1. Pd_1 on bare monoclinic ZrO₂(-111): r2SCAN+rVV10 shortest adatom–O bond length at the saddle point of the hop with the lowest activation energy 2.36 angstrom, transition-state height above the clean surface's topmost atom, for the lowest-barrier hop 0.96 angstrom, net atomic charge from Bader analysis at the saddle of the easiest hop 0.12 e, magnitude of the adatom's Hirshfeld magnetic moment (spin only) at the easiest hop's transition state 0.00 Bohr magnetons
2. 4H-carborundum, Ti–O complex (Ti_Si–Oᵢ), 4H polytype, charge 0, on the C site with 4 Si at 1.88 to 1.90 Å and the Si site with 4 C at 1.88 to 1.89 Å, atom: C with 1 O at 1.41 Å, 2 Si at 1.81 Å and 1 Ti at 2.04 Å, 1.4 Å from the defect: PBEsol ΔSCF on r2SCAN geometries (remark: such values missed their lab check) ΔEB(C 1s) relative to the same site in the perfect lattice 0.67 eV, ΔEB(C 1s) relative to the perfect-crystal C site average 0.65 eV
3. adsorbate-free Cu(110), reaction WCl5 → WCl4* + Cl* (dissociative adsorption), 1.08 nm² cell: transition-state theory on RPBE//r2SCAN+rVV10 (remark: r2SCAN+rVV10 missed its lab check on barriers) log k (base 10, s⁻¹) referenced to the adsorbed state, T = 100 °C 10.2, log k (base 10, s⁻¹) referenced to the adsorbed state, T = 200 °C 10.7, log k (base 10, s⁻¹) referenced to the adsorbed state, T = 300 °C 11.1, log k (base 10, s⁻¹) referenced to the adsorbed state, T = 400 °C 11.3
4. polar orthorhombic (Pca21) HfO2 with Sc on 12.5% of the cation sites and Mo on 6.25% of the cation sites, stress-free, one quasi-random Hf26Sc4Mo2O64 cell: HSE06 (remark: not checked against measurements) direction-averaged optical permittivity 4.54
5. monoclinic HfO2 (space group P21/c), Lu on Hf's site next to Sn on Hf's site, in its lowest form at each charge: DD-r2SCAN (remark: not checked against measurements) Ω_rel for q = +1 with EF at the valence-band maximum 7.9 Å3, defect relaxation volume in charge state +1 at EF = E_CBM 9.2 Å3
6. an N vacancy near the interface of SiO2 on GaN(1-100), 0.5 Å into the GaN from interface 1: r2SCAN (remark: one site in one model; shallow levels aren't counted; the defect moves or rebonds away from this site; includes a wider rearrangement of the stack; the carrier is trapped on other atoms nearby) q (EF at GaN CBM) 0.00 e
7. isolated Ag adatom at the B-type step (triangular microfacet) on Rh(111): transition-state theory on PBEsol (remark: the same calculation in r2SCAN+rVV10 missed its lab check on barriers; the prefactor is assumed, and may be tenfold off) rate constant k(25 °C) per path for descent of the step by the exchange mechanism 0.00016 s⁻¹, rate constant k(100 °C) per path for descent of the step by the exchange mechanism 0.25 s⁻¹, rate constant k(250 °C) per path for descent of the step by the exchange mechanism 1100 s⁻¹, rate constant k(400 °C) per path for descent of the step by the exchange mechanism 120000 s⁻¹
8. subsurface interstitial O under the Mo/Si-terminated tetragonal MoSi₂(110) surface, the most weakly bound atom of an adsorbed layer of 5.6 O atoms/nm² (3 per cell), with the others left on the surface, most stable site up to 2.15 Å deep: rev-vdW-DF2 (remark: this method missed its lab check on pure metals; metastable, as a structure with another adatom moved lies lower) E_rel with respect to O_ads 1.59 eV
9. the reaction Al(CH3CH(CH2)CH3)2(CH3O)* → Al(CH3CH(CH2)CH3)(CH3O)* + CH3CH(CH2)CH3* on Al-terminated D023-ZrAl3(110): harmonic transition-state theory on optB88-vdW//rev-vdW-DF2 (remark: the same calculation in rev-vdW-DF2 missed its lab check on barriers; no saddle, as the path falls straight to the products) log₁₀ of the forward rate constant kf (s⁻¹) at 200 °C 13.0, log₁₀ of the forward rate constant kf (s⁻¹) at 300 °C 13.1, log₁₀ of the forward rate constant kf (s⁻¹) at 400 °C 13.1, log10 of the site-normalized backward rate constant in s⁻¹ at unit coverages, 300 °C 9.9, reactive sticking coefficient at 300 °C (log10) 0.0
10. cubic yttrium sesquioxide, Sb incorporated on the Y sublattice, on the Y site with 6 O neighbours at a mean 2.28 Å, net spin 0 μB at charge 0 and 1 μB at charge -1, in a metastable form at charge -1: HISS (remark: one charge is never the lowest (negative U)) configuration-coordinate difference ΔQ between the q = 0 and q = -1 equilibrium geometries 6.32 amu^½ Å, maximum atomic displacement between charge states 0 and -1 0.51 angstrom
11. amorphous In-Ga-Zn oxide (In:Ga:Zn = 3:2:1), Ga atom (bonded to 4 O at 1.82 to 1.89 Å) (the higher in coupling of 2 such), defect-free, quenched sample 5: r2SCAN (remark: such values missed their lab check; a learned potential made the glass; the sign means little, as η is near 1) ⁷¹Ga quadrupolar coupling constant C_Q -10.6 MHz, asymmetry parameter η of the electric field gradient tensor 1
12. SiHI₂ on Si-terminated CoSi₂(111) with a preadsorbed CH₂CHCH₂ density of 6.3 × 10¹⁴ cm⁻², 1.12 nm² cell: rev-vdW-DF2 (remark: this method missed its lab check on clean surfaces; the surface itself rearranges; only a state on top of the layer, and a chemisorbed one may have been missed; the search may have missed a lower arrangement of the layer) formation energy E_f with respect to gaseous HI, SiH₄ and H₂ -0.59 eV
13. chemisorbed atomic Si adlayer on mixed Al/Cu-terminated θ-CuAl₂(101), 1.41 nm² cell: rev-vdW-DF2 (remark: the surface itself rearranges; lies above a mixture of thinner and denser layers in rev-vdW-DF2) work function at a coverage of 6.4 per nm² 4.71 eV, average QTAIM (Bader) charge per adsorbate at 6.4 nm⁻² -0.81 e, work function at a coverage of 8.5 per nm² 4.70 eV, average QTAIM (Bader) charge per adsorbate at 8.5 nm⁻² -0.61 e
14. O_i in the interface region of Al₂O₃ on As-terminated In₀.₅Ga₀.₅As(001), 0.2 Å into the In0.5Ga0.5As from interface 1, the upper As-terminated (001) face of In0.5Ga0.5As against Al2O3, bonded to 1 Al + 1 As at charge +2, bonded to 1 Al + 1 As at charge 0: HISS (remark: one site in one model; includes a wider rearrangement of the stack; the same calculation in HSE06 missed its lab check) effective electron correlation energy, U_eff, of the defect in charge state +1 0.13 eV
15. SiO₂ (amorphous, surface OH: 4.1 nm⁻²), band of the O-H stretch of hydrogen-bonded OH bonded to Si (the higher in wavenumber of 2 such; one mode per cell) at the reacting site before the step O-H* + SiMe3(OMe) → O-SiMe2(OMe)* + CH4, 1.5 nm² cell: PBEsol (remark: not checked against measurements; one small patch, and a learned potential made the glass; rough, from few k-points) IR intensity per cell summed over both in-plane directions 420 km/mol
16. the aqueous cleavage of the Si-O bond of Si(OH)3-OGe(OH)3 (a cluster model of SiGe's oxide) by HO2⁻ (keeping its O-O bond), 3 further explicit waters, etchant at 1 mol/L, associative path: B3LYP-D4/C-PCM (remark: this method missed its lab check) free-energy increase ΔG at 25 °C between the two states identified by ωB97M-V as setting the barrier 68.6 kJ/mol
17. reaction of F⁻(aq) with the low-k SiOCH model cluster Si(CH₃)(OH)₂-OSiH₃ that breaks the Si–O bond, no further explicit waters, etchant at 1 mol/L, associative path: ωB97M-V/SMD//B3LYP-D4 (remark: this method missed its lab check; the change with temperature is unreliable; with so few waters the barrier may be far off) largest free energy barrier at 80 °C measured from the reactants or any preceding minimum 34.6 kJ/mol, common logarithm of the transition-state theory (TST) rate per bond per second in 1 molar etchant at 80 °C 7.7
18. gold at the Σ5 (001) twist grain boundary in body-centered cubic molybdenum, one solute atom per 0.99 nm²: r2SCAN (remark: not checked against measurements) energy change on moving the solute from a substitutional site in bulk Mo to the free-surface site where cleavage leaves it -2.51 eV
19. clean Si(100)-p(2×2) with buckled dimers, Cl atom (in Cl3W; bonded to W) of reacted WCl5 (split into Cl3W (on Si) and 2 × Cl (on Si)), coverage 0.85 per nm²: HSE06 ΔSCF on r2SCAN+rVV10 geometries (remark: not checked against measurements; other products may be lower; less sure, as electrons probably drifted into a level that the hole pulls down) Cl 2p3/2 core-level shift (CLS) from the line of Cl bound to H in gas-phase HCl -3.48 eV
20. wurtzite Al₀.₆₇Sc₀.₃₃N in which Si replaces 2.08% of the cations and C replaces 2.08% of the anions, stress-free, one quasi-random Al31Sc16SiCN47 cell, uniform polarization reversal through the layered hexagonal structure: r2SCAN+rVV10 (remark: not checked against measurements) polarisation switching barrier 93.8 meV per formula unit, reaction energy of polarization switching, E_final − E_initial, without dopant rearrangement 1.3 meV per formula unit, ½ΔP on switching, c-axis component 109.7 μC cm⁻²
21. amorphous multicomponent oxide with In, Ga and Zn cations in a mole ratio of 2:1:3, In atom (bonded to 4 O; to 5 O without the defect; 2.39 Å from the defect) at an O vacancy (charge +2; the missing O was bonded to 3 In and 1 Zn; nearest metals Zn at 2.1 Å, In at 2.2 Å, In at 2.4 Å, In at 2.6 Å and In at 3.5 Å): r2SCAN (remark: not checked against measurements; a learned potential made the glass; includes a lasting rearrangement of the glass; without the cell's charged background, about 0.2 eV higher per unit of positive charge; with the core hole its sign may differ) In 1s binding energy shift in the initial-state approximation, relative to the In mean in the pristine film 0.61 eV, initial-state In 1s core-level binding energy shift relative to the same atom in the defect-free structure 0.36 eV
22. Cl adatom on Al/Rh-terminated RhAl(110) with 6.9 Al(CH₃) per nm² preadsorbed, 1.01 nm² cell: rev-vdW-DF2 (remark: the layer rearranges into a higher form than its reference, and a lower one may exist) shortest Cl–Al bond length between adsorbate and surface 2.25 angstrom
23. wurtzite aluminium nitride, C–C complex (C_N–C_N), charge -1, spin 1/2, about Cs symmetry, nucleus: Al with 2 N at 1.89 Å and 2 C at 1.94 to 1.97 Å, 1.97 Å from the atom with the most spin: HSE06 (remark: the isotropic part lacks core polarization) ²⁷Al isotropic hyperfine coupling constant -63.6 MHz, axial part b of the aluminum-27 hyperfine interaction (A∥ = A_iso + 2b) 13.9 MHz
24. amorphous indium-gallium oxide (2:1 In:Ga), O atom (bonded to 3 In and 1 Ga at 1.90 to 2.65 Å), defect-free, quenched sample 8: HSE06 on r2SCAN geometries (remark: such values missed their lab check; a learned potential made the glass; the sign means little, as η is near 1) ¹⁷O quadrupolar coupling constant C_Q 2.49 MHz